compound; case; method; remark; segregation energy from an interstitial site in bulk NiSi (negative if bound) (mean per solute atom) [eV]
S at the asymmetric 104° grain boundary (2 -3 5)/(-1 0 -1) in MnP-type NiSi; lowest arrangement found, 3.16 solute atoms per nm²; PBEsol; "not checked against measurements; the solute changed the boundary's structure; counted from an added atom in the bulk, though it's lower there on a host's site; a lower structure may exist"; -3.06